Relaxed structures from a DFT study of these cases:
- a Ga vacancy with added H near the interface of amorphous SiO2 on β-Ga2O3(-201)
- a Ga vacancy near the interface of amorphous SiO2 on β-Ga2O3(-201)

They can include metastable forms and reference structures, such as a clean host or a free molecule. Learned potentials proposed many of the starting structures, and made any amorphous part.

A periodic cell (Ga59HO156Si33, charge +1, net moment 1 μB), relaxed in HSE06:
249
Lattice="10.5862 0 0 0.3246 10.5813 0 0 0 27.0751" pbc="T T T"
Ga 4.143 6.841 0.284
Ga 8.037 0.591 0.358
Ga 10.3 2.898 0.629
Ga 1.792 4.771 0.66
O 9.812 1.122 0.84
O 3.545 5.173 0.821
O 5.86 7.174 0.906
O 8.09 9.399 0.899
O 1.465 3.037 1.093
O 9.004 6.54 1.062
O 2.099 0.314 1.212
Ga 6.421 8.836 1.296
O 10.802 8.874 1.267
O 6.989 1.636 1.407
O 3.086 7.996 1.38
O 4.157 2.384 1.46
O 6.335 4.483 1.457
O 5.185 10.106 1.523
O 9.118 3.863 1.585
O 0.88 5.974 1.687
Ga 4.593 4.096 2.183
Ga 0.194 0.082 2.256
Ga 5.356 1.217 2.309
Ga 7.48 3.238 2.279
Ga 6.624 6.109 2.325
Ga 9.077 8.457 2.263
Ga 2.513 2.102 2.375
Ga 1.529 7.547 2.406
Ga 3.565 9.609 2.392
Ga 9.738 5.465 2.529
O 7.24 8.007 2.969
O 9.568 10.057 3.245
O 0.826 1.534 3.284
O 1.756 9.313 3.314
O 3.52 0.748 3.432
O 5.821 2.877 3.435
O 3.022 3.686 3.373
O 5.123 5.683 3.387
O 10.086 7.287 3.409
O 7.997 5.331 3.451
O 6.393 0.115 3.637
O 8.565 2.295 3.652
O 0.172 4.396 3.744
O 4.566 8.55 3.679
O 2.361 6.546 3.786
Ga 8.072 0.614 4.118
Ga 10.27 2.69 4.164
Ga 1.894 4.824 4.208
Ga 4.086 6.878 4.247
Ga 6.229 9.052 4.224
Ga 5.635 3.084 5.229
Ga 1.619 9.414 5.194
Ga 3.455 0.941 5.262
Ga 7.828 5.207 5.281
Ga 10.015 7.303 5.263
O 1.095 7.779 5.849
O 3.279 9.851 5.849
O 5.13 1.415 5.855
O 7.314 3.545 5.867
O 9.501 5.657 5.902
O 0.126 0.046 5.953
O 7.945 0.699 6.008
O 2.306 2.153 6.025
O 10.136 2.815 6.045
O 8.799 8.475 5.993
O 4.499 4.252 6.082
O 1.756 4.928 6.08
O 6.652 6.389 6.058
O 3.923 7.032 6.104
O 6.076 9.146 6.061
Ga 9.482 10.037 6.943
Ga 6.153 0.344 7.029
Ga 0.759 1.566 7.016
Ga 8.363 2.453 7.036
Ga 2.937 3.673 7.07
Ga 10.558 4.551 7.08
Ga 5.102 5.785 7.093
Ga 2.154 6.672 7.072
Ga 7.275 7.892 7.069
Ga 4.3 8.802 7.098
O 9.555 1.214 8.035
O 7.679 9.662 8.001
O 6.834 1.819 8.149
O 1.166 3.319 8.091
O 8.984 3.957 8.142
O 3.356 5.438 8.145
O 0.595 6.094 8.072
O 5.517 7.562 8.114
O 2.757 8.212 8.107
O 4.953 10.346 8.135
O 10.471 8.992 8.198
O 1.758 0.504 8.266
O 3.953 2.599 8.317
O 6.132 4.726 8.333
O 8.271 6.853 8.417
Ga 5.641 3.036 8.848
Ga 10.031 7.303 8.787
Ga 1.571 9.412 8.816
Ga 3.422 0.94 8.92
Ga 7.817 5.132 8.934
Ga 7.525 9.879 9.779
Ga 9.424 1.368 9.861
Ga 1.052 3.444 9.949
Ga 5.304 7.713 9.944
Ga 3.233 5.554 10.003
H 7.717 7.527 10.386
O 9.188 10.278 10.41
O 0.484 1.806 10.522
O 7.028 8.198 10.496
O 2.726 3.88 10.553
O 4.94 6.03 10.578
O 10.07 7.487 10.589
O 5.597 3.116 10.714
O 10.471 4.656 10.714
O 1.439 9.516 10.651
O 3.221 1.114 10.75
O 7.562 5.058 10.804
O 2.153 6.785 10.818
O 4.278 8.93 10.771
O 6.22 0.164 11.065
O 8.395 2.358 11.123
Ga 10.314 9.151 11.51
Ga 5.862 4.771 11.652
Ga 0.5 6.241 11.659
Ga 1.504 0.695 11.839
Ga 8.954 4.255 11.782
Ga 2.727 8.371 11.775
Ga 6.472 1.965 11.984
Ga 3.564 2.806 11.953
Ga 4.595 10.486 12.017
O 10.394 0.183 12.557
O 8.66 8.633 12.553
O 4.788 1.601 12.736
O 4.301 4.446 12.723
O 9.33 5.945 12.685
Ga 7.332 9.859 12.662
O 2.928 10.013 12.72
Ga 9.213 1.505 12.759
O 0.782 7.973 12.799
O 1.952 2.329 12.859
O 1.513 5.179 12.953
O 3.775 7.272 13.039
O 6.835 3.642 13.137
O 7.56 0.915 13.206
O 9.725 3.194 13.188
O 5.705 9.466 13.297
O 6.94 6.89 13.441
Si 8.524 7.17 13.386
Ga 3.177 5.649 13.548
Ga 0.872 3.585 13.674
Ga 5.36 7.776 13.864
Si 0.432 8.029 14.413
O 9.456 7.611 14.663
Si 6.742 3.633 14.789
O 0.861 9.475 14.945
O 1.333 6.894 15.097
O 7.772 4.918 15.195
O 5.284 3.907 15.421
O 0.669 4.176 15.379
O 7.385 2.328 15.46
O 4.844 7.281 15.493
O 3.033 5.242 15.575
O 9.173 0.359 15.662
Si 1.354 5.506 15.912
O 7.312 5.715 16.138
Si 0.406 10.456 16.138
O 1.056 1.151 16.385
Si 7.995 1.184 16.424
O 3.038 2.892 16.436
Si 4.024 4.151 16.393
Si 4.823 8.054 16.869
O 3.884 9.392 16.88
O 6.783 0.307 17.015
O 6.356 8.455 17.231
Si 2.035 2.02 17.357
O 0.849 5.835 17.383
O 0.42 9.512 17.434
O 8.813 1.79 17.663
O 4.41 4.628 17.884
O 4.183 7.167 18.072
Si 6.691 9.758 18.115
O 3.053 1.103 18.185
O 8.001 4.15 18.244
Si 3.761 10.142 18.324
O 1.233 2.919 18.427
O 9.082 6.428 18.749
Si 4.805 5.904 18.848
Si 10.698 6.247 18.772
Si 8.369 2.724 18.882
O 6.399 6.126 18.897
Si 0.929 9.191 18.934
O 5.289 10.088 18.911
O 2.498 9.513 19.136
O 7.923 9.487 19.123
Si 7.837 5.475 19.157
O 0.743 7.63 19.261
O 7.031 2.141 19.588
Si 0.532 3.444 19.795
O 0.463 5.053 19.781
O 10.492 10.064 19.845
O 9.633 2.811 19.876
O 4.223 5.824 20.349
Si 8.965 9.767 20.332
O 7.864 4.981 20.694
Si 6.925 1.528 21.093
O 1.291 3.081 21.145
O 8.09 0.43 21.177
O 5.48 0.85 21.321
O 9.092 8.516 21.349
O 3.31 10.255 21.726
Si 4.359 5.561 21.96
O 3.494 2.289 22.091
O 7.299 2.719 22.107
Si 7.267 4.334 22.056
Si 4.104 0.816 22.16
O 5.703 4.7 22.193
Si 2.307 3.329 22.365
O 3.005 4.781 22.398
O 0.893 8.756 22.542
Si 9.84 8.61 22.786
Si 2.16 9.757 22.816
O 4.51 6.87 22.904
O 8.24 4.882 23.213
O 1.177 0.565 23.281
O 9.3 9.957 23.522
O 9.351 7.295 23.593
O 4.475 0.567 23.713
O 1.497 3.065 23.766
O 3.054 9.185 24.028
Si 8.268 6.2 24.141
O 6.745 6.667 24.236
Si 5.234 7.202 24.345
Si 0.931 1.685 24.392
O 5.539 8.79 24.572
Si 4.396 9.898 24.628
O 9.94 1.583 24.742
Si 9.013 0.227 24.887
O 7.693 0.707 25.65
O 8.695 5.788 25.63
O 4.314 6.714 25.565
O 1.679 1.369 25.808
O 9.952 9.712 25.936
O 4.102 10.425 26.133
O 0.23 7.218 26.297
O 1.829 9.326 26.338
Si 2.278 0.124 26.657
O 10.725 4.634 26.705
Si 0.387 8.762 26.689
Si 9.791 6.031 26.76

A periodic cell (Ga59HO156Si33), relaxed in HSE06:
249
Lattice="10.5862 0 0 0.3246 10.5813 0 0 0 27.0751" pbc="T T T"
Ga 4.123 6.853 0.309
Ga 8.012 0.608 0.372
Ga 10.277 2.914 0.66
Ga 1.774 4.783 0.69
O 9.792 1.135 0.839
O 3.527 5.184 0.833
O 5.84 7.192 0.919
O 8.063 9.415 0.904
O 1.446 3.044 1.101
O 8.986 6.557 1.063
O 2.079 0.334 1.212
Ga 6.397 8.854 1.335
O 10.781 8.898 1.271
O 6.956 1.657 1.406
O 3.056 8.016 1.38
O 4.132 2.396 1.476
O 6.309 4.497 1.469
O 5.155 10.123 1.528
O 9.085 3.887 1.585
O 0.853 6 1.687
Ga 4.572 4.106 2.211
Ga 0.17 0.095 2.274
Ga 5.331 1.23 2.33
Ga 7.453 3.252 2.297
Ga 6.597 6.121 2.343
Ga 9.054 8.477 2.278
Ga 2.49 2.115 2.397
Ga 1.509 7.559 2.432
Ga 3.544 9.62 2.415
Ga 9.708 5.487 2.548
O 7.22 8.021 2.98
O 9.541 10.076 3.249
O 0.797 1.553 3.289
O 1.732 9.327 3.324
O 3.493 0.757 3.446
O 2.992 3.702 3.381
O 5.095 5.695 3.394
O 10.063 7.304 3.416
O 5.794 2.887 3.45
O 7.969 5.345 3.461
O 6.378 0.114 3.631
O 8.547 2.298 3.642
O 0.158 4.401 3.729
O 4.556 8.547 3.675
O 2.353 6.549 3.788
Ga 8.046 0.626 4.147
Ga 10.241 2.707 4.187
Ga 1.869 4.837 4.235
Ga 4.072 6.886 4.285
Ga 6.209 9.062 4.256
Ga 1.587 9.423 5.219
Ga 3.425 0.941 5.288
Ga 5.603 3.096 5.255
Ga 7.79 5.229 5.304
Ga 9.973 7.324 5.284
O 5.106 1.417 5.849
O 1.065 7.779 5.839
O 7.291 3.555 5.856
O 9.478 5.662 5.883
O 3.255 9.845 5.851
O 0.082 0.051 5.961
O 7.908 0.72 6.02
O 2.274 2.161 6.031
O 8.746 8.499 5.977
O 10.101 2.832 6.054
O 4.464 4.271 6.086
O 1.72 4.94 6.094
O 6.603 6.408 6.056
O 3.899 7.041 6.129
O 6.036 9.156 6.077
Ga 0.713 1.582 7.026
Ga 9.427 10.047 6.969
Ga 6.115 0.367 7.065
Ga 8.313 2.483 7.074
Ga 2.91 3.685 7.088
Ga 10.506 4.572 7.112
Ga 5.074 5.797 7.138
Ga 2.107 6.677 7.095
Ga 7.231 7.903 7.098
Ga 4.275 8.798 7.143
O 9.517 1.231 8.041
O 7.643 9.68 8.004
O 1.133 3.325 8.093
O 8.934 3.992 8.146
O 3.319 5.441 8.148
O 0.539 6.115 8.084
O 2.705 8.218 8.095
O 4.905 10.364 8.124
O 6.784 1.859 8.151
O 5.501 7.578 8.165
O 10.421 8.97 8.196
O 1.718 0.502 8.252
O 3.932 2.608 8.324
O 6.104 4.73 8.353
O 8.235 6.852 8.381
Ga 9.957 7.301 8.849
Ga 1.518 9.412 8.796
Ga 3.379 0.951 8.913
Ga 5.606 3.056 8.931
Ga 7.774 5.172 8.998
Ga 7.475 9.803 9.804
Ga 9.393 1.333 9.881
Ga 1.037 3.422 9.955
Ga 3.226 5.558 10.011
Ga 5.4 7.732 10.055
O 9.166 10.244 10.369
O 0.468 1.776 10.504
O 2.703 3.877 10.547
O 4.91 6.034 10.593
O 1.376 9.47 10.626
O 3.168 1.111 10.731
O 10.423 4.592 10.72
O 10.003 7.421 10.653
O 6.99 8.304 10.716
O 4.184 8.899 10.749
O 5.535 3.149 10.788
O 7.567 4.986 10.834
O 2.076 6.734 10.806
O 6.131 0.247 11.001
O 8.364 2.282 11.154
Ga 10.283 9.139 11.506
Ga 0.438 6.173 11.674
Ga 2.629 8.358 11.71
Ga 8.925 4.074 11.766
Ga 5.87 4.86 11.761
Ga 1.458 0.714 11.858
Ga 3.557 2.803 11.938
Ga 6.387 1.928 12.041
Ga 4.519 10.469 11.957
H 8.479 7.919 12.217
Ga 7.2 9.711 12.489
O 10.377 0.146 12.558
O 8.754 8.76 12.614
O 2.854 9.994 12.692
Ga 9.099 1.357 12.835
O 4.698 1.554 12.761
O 4.242 4.412 12.756
O 0.675 7.867 12.815
O 1.936 2.306 12.859
O 9.345 5.609 12.868
O 1.426 5.092 12.953
O 3.45 7.295 13.107
O 7.439 0.77 13.204
O 9.692 3.019 13.243
O 6.834 3.574 13.152
O 6.092 6.301 13.204
O 5.595 9.385 13.231
Ga 3.08 5.582 13.501
O 7.257 7.059 13.565
Ga 0.812 3.499 13.686
Ga 5.035 7.794 13.822
Si 8.549 6.167 14.148
Si 0.385 7.888 14.418
Si 6.888 3.745 14.793
O 9.497 7.278 14.851
O 0.74 9.356 14.952
O 7.885 5.016 15.066
O 1.401 6.834 15.088
O 0.695 4.134 15.404
O 7.5 2.423 15.489
O 5.435 3.989 15.504
O 4.878 7.301 15.519
O 3.074 5.194 15.589
O 9.201 0.383 15.653
Si 1.412 5.457 15.919
Si 0.42 10.429 16.107
O 1.116 1.11 16.309
Si 8.034 1.224 16.412
O 3.147 2.841 16.422
Si 4.103 4.136 16.385
Si 4.856 8.082 16.881
O 3.909 9.414 16.891
O 6.803 0.355 16.998
O 6.388 8.488 17.248
Si 2.066 2.009 17.296
O 0.891 5.828 17.38
O 0.464 9.547 17.448
O 8.853 1.756 17.692
O 4.409 4.63 17.901
O 4.221 7.192 18.086
Si 6.719 9.811 18.102
O 3.017 1.1 18.212
O 8.035 4.142 18.211
O 1.235 2.93 18.34
Si 3.779 10.155 18.337
O 9.114 6.414 18.722
Si 4.832 5.91 18.835
O 6.433 6.112 18.829
Si 10.734 6.243 18.756
Si 8.403 2.724 18.875
Si 0.964 9.197 18.939
O 5.317 10.139 18.907
Si 7.864 5.464 19.125
O 7.954 9.536 19.112
O 2.539 9.488 19.158
O 0.755 7.635 19.253
O 7.058 2.17 19.596
Si 0.579 3.439 19.74
O 0.505 5.051 19.768
O 9.671 2.83 19.865
O 10.532 10.069 19.858
Si 8.996 9.793 20.326
O 4.281 5.849 20.35
O 7.867 4.985 20.668
Si 6.956 1.548 21.097
O 1.372 3.053 21.067
O 8.132 0.461 21.172
O 5.516 0.859 21.336
O 9.099 8.542 21.346
O 3.336 10.263 21.734
Si 7.289 4.353 22.046
Si 4.381 5.569 21.958
O 3.533 2.29 22.122
O 7.329 2.738 22.113
Si 4.137 0.815 22.176
O 5.724 4.709 22.199
Si 2.329 3.324 22.333
O 3.02 4.782 22.363
O 0.899 8.774 22.543
Si 9.843 8.637 22.788
Si 2.174 9.768 22.818
O 4.513 6.866 22.92
O 8.265 4.917 23.191
O 1.193 0.578 23.275
O 9.302 9.983 23.521
O 9.348 7.325 23.593
O 4.508 0.553 23.724
O 1.484 3.077 23.716
O 3.062 9.188 24.029
Si 8.277 6.22 24.144
O 6.747 6.664 24.242
Si 0.939 1.702 24.381
Si 5.234 7.195 24.368
O 5.538 8.783 24.599
Si 4.4 9.895 24.646
O 9.95 1.591 24.736
Si 9.012 0.244 24.896
O 8.708 5.803 25.626
O 4.312 6.708 25.582
O 7.695 0.738 25.653
O 1.699 1.399 25.791
O 9.929 9.715 25.935
O 4.092 10.433 26.139
O 0.225 7.237 26.305
O 1.804 9.363 26.327
Si 2.268 0.15 26.664
O 10.716 4.648 26.717
Si 0.373 8.782 26.701
Si 9.79 6.047 26.776

A periodic cell (Ga59HO156Si33), relaxed in HSE06:
249
Lattice="10.5862 0 0 0.3246 10.5813 0 0 0 27.0751" pbc="T T T"
Ga 4.123 6.838 0.305
Ga 8.011 0.591 0.373
Ga 10.273 2.899 0.657
Ga 1.77 4.77 0.687
O 9.79 1.119 0.842
O 3.523 5.17 0.828
O 5.839 7.173 0.922
O 8.063 9.397 0.905
O 1.442 3.031 1.099
O 8.987 6.544 1.064
O 2.082 0.324 1.212
Ga 6.397 8.836 1.337
O 10.781 8.887 1.271
O 6.954 1.637 1.409
O 3.056 8.001 1.381
O 4.131 2.379 1.476
O 6.306 4.476 1.473
O 5.155 10.106 1.531
O 9.081 3.867 1.589
O 0.849 5.983 1.69
Ga 4.567 4.088 2.209
Ga 0.165 0.079 2.275
Ga 5.329 1.211 2.333
Ga 7.451 3.23 2.301
Ga 6.593 6.102 2.346
Ga 9.052 8.458 2.278
Ga 2.487 2.096 2.392
Ga 1.508 7.545 2.428
Ga 3.542 9.605 2.414
Ga 9.704 5.469 2.548
O 7.217 8.002 2.984
O 0.796 1.534 3.288
O 1.729 9.31 3.325
O 9.539 10.056 3.255
O 3.493 0.74 3.447
O 2.987 3.686 3.376
O 5.089 5.677 3.394
O 10.055 7.285 3.421
O 5.791 2.865 3.454
O 7.964 5.322 3.464
O 6.377 0.095 3.639
O 8.542 2.273 3.65
O 0.15 4.381 3.731
O 4.554 8.533 3.679
O 2.347 6.533 3.785
Ga 8.046 0.601 4.16
Ga 10.239 2.684 4.187
Ga 1.863 4.82 4.229
Ga 4.065 6.871 4.279
Ga 6.208 9.043 4.262
Ga 1.576 9.404 5.22
Ga 3.424 0.919 5.288
Ga 5.603 3.062 5.26
Ga 7.786 5.2 5.305
Ga 9.965 7.305 5.29
O 1.061 7.756 5.839
O 3.248 9.823 5.846
O 5.105 1.385 5.861
O 7.288 3.526 5.864
O 9.472 5.641 5.887
O 0.072 0.029 5.963
O 7.901 0.684 6.039
O 2.269 2.133 6.033
O 8.741 8.479 5.997
O 10.098 2.803 6.053
O 4.457 4.242 6.079
O 1.714 4.918 6.088
O 6.602 6.383 6.057
O 3.89 7.02 6.124
O 6.038 9.132 6.088
Ga 0.709 1.553 7.033
Ga 9.429 10.024 6.993
Ga 6.109 0.334 7.089
Ga 8.311 2.445 7.079
Ga 2.901 3.66 7.085
Ga 10.508 4.542 7.101
Ga 5.066 5.764 7.12
Ga 2.103 6.658 7.096
Ga 7.232 7.879 7.106
Ga 4.258 8.781 7.132
O 9.514 1.203 8.055
O 1.13 3.301 8.087
O 8.938 3.954 8.139
O 3.309 5.416 8.141
O 0.541 6.084 8.083
O 5.485 7.544 8.145
O 2.704 8.197 8.109
O 7.619 9.644 8.061
O 4.891 10.333 8.134
O 6.778 1.829 8.165
O 10.431 8.934 8.188
O 1.711 0.467 8.257
O 3.926 2.584 8.319
O 6.101 4.702 8.339
O 8.236 6.817 8.385
Ga 1.51 9.385 8.836
Ga 3.368 0.93 8.915
Ga 5.596 3.034 8.928
Ga 9.97 7.273 8.851
Ga 7.778 5.122 8.977
Ga 9.412 1.313 9.908
Ga 7.512 9.813 9.875
Ga 1.022 3.409 9.951
Ga 3.175 5.522 10.007
Ga 5.309 7.642 9.993
O 9.208 10.211 10.351
O 0.492 1.756 10.489
O 2.697 3.836 10.538
O 4.878 5.968 10.567
O 7.02 8.132 10.587
O 3.2 1.072 10.735
O 10.406 4.578 10.703
O 9.913 7.402 10.656
H 7.744 7.503 10.744
O 1.347 9.434 10.66
O 5.556 3.116 10.782
O 7.562 5.007 10.823
O 2.044 6.723 10.789
O 4.234 8.848 10.781
O 6.188 0.12 11.126
O 8.359 2.258 11.169
Ga 10.198 9.11 11.611
Ga 0.393 6.173 11.68
Ga 2.606 8.346 11.725
Ga 8.915 4.065 11.771
Ga 5.858 4.832 11.769
Ga 1.484 0.692 11.857
Ga 3.557 2.775 11.944
Ga 4.58 10.435 11.983
Ga 6.415 1.925 12.053
O 10.417 0.188 12.565
O 4.229 4.389 12.748
O 2.896 9.977 12.687
O 4.723 1.544 12.757
O 9.374 5.612 12.844
O 0.694 7.865 12.807
O 8.818 8.886 12.791
Ga 7.321 9.762 12.829
Ga 9.13 1.352 12.914
O 1.948 2.295 12.863
O 1.428 5.087 12.932
O 6.842 3.613 13.136
O 3.455 7.281 13.1
O 9.701 3.037 13.243
O 6.067 6.286 13.167
O 7.433 0.912 13.332
O 5.624 9.383 13.299
O 7.251 7.088 13.351
Ga 3.076 5.571 13.492
Ga 0.824 3.502 13.68
Ga 5.037 7.775 13.825
Si 8.53 6.261 14.05
Si 0.352 7.924 14.405
Si 6.894 3.83 14.779
O 9.478 7.303 14.844
O 0.73 9.388 14.943
O 7.847 5.136 15
O 1.369 6.866 15.08
O 0.708 4.145 15.395
O 7.532 2.547 15.529
O 5.431 4.049 15.477
O 4.911 7.296 15.529
O 9.228 0.483 15.613
O 3.067 5.239 15.565
Si 1.398 5.487 15.899
Si 0.43 10.481 16.082
O 1.142 1.149 16.284
Si 8.059 1.306 16.398
O 3.157 2.895 16.411
Si 4.106 4.193 16.367
Si 4.886 8.114 16.871
O 3.935 9.443 16.86
O 6.835 0.407 16.962
O 6.42 8.537 17.216
Si 2.082 2.05 17.279
O 0.891 5.839 17.37
O 0.45 9.615 17.435
O 8.879 1.788 17.697
O 4.414 4.691 17.881
O 4.254 7.253 18.099
Si 6.747 9.863 18.069
O 3.046 1.14 18.179
O 8.042 4.171 18.212
O 1.247 2.953 18.337
Si 3.801 10.193 18.302
Si 10.75 6.271 18.747
O 9.129 6.439 18.733
Si 4.846 5.953 18.833
O 6.448 6.148 18.834
Si 8.418 2.756 18.878
Si 0.975 9.24 18.912
O 5.341 10.184 18.87
Si 7.876 5.492 19.128
O 2.552 9.534 19.119
O 7.976 9.584 19.087
O 0.773 7.673 19.213
O 7.073 2.191 19.592
Si 0.595 3.473 19.735
O 0.534 5.086 19.765
O 9.684 2.872 19.868
O 10.551 10.095 19.857
O 4.288 5.872 20.346
Si 9.011 9.82 20.312
O 7.874 5.006 20.669
Si 6.964 1.563 21.09
O 1.382 3.076 21.064
O 8.143 0.48 21.168
O 5.524 0.872 21.329
O 9.107 8.563 21.328
O 3.343 10.272 21.727
Si 7.295 4.367 22.042
Si 4.387 5.584 21.953
O 3.539 2.298 22.121
O 7.331 2.752 22.109
Si 4.145 0.823 22.169
O 5.73 4.724 22.193
Si 2.337 3.335 22.332
O 3.03 4.792 22.362
O 0.905 8.782 22.534
Si 9.848 8.648 22.773
Si 2.179 9.776 22.809
O 4.518 6.879 22.918
O 8.27 4.925 23.19
O 1.196 0.586 23.266
O 9.308 9.99 23.515
O 9.35 7.335 23.577
O 4.516 0.557 23.718
O 1.491 3.082 23.716
O 3.064 9.199 24.024
Si 8.283 6.231 24.137
O 6.752 6.674 24.238
Si 0.945 1.706 24.378
Si 5.238 7.201 24.366
O 5.54 8.788 24.602
Si 4.404 9.902 24.641
O 9.956 1.591 24.74
Si 9.02 0.242 24.895
O 8.714 5.815 25.619
O 4.318 6.706 25.58
O 7.701 0.731 25.654
O 1.703 1.396 25.788
O 9.934 9.705 25.93
O 4.096 10.437 26.136
O 0.236 7.228 26.31
O 1.81 9.358 26.328
Si 2.271 0.147 26.662
O 10.711 4.637 26.717
Si 0.379 8.775 26.699
Si 9.793 6.041 26.775
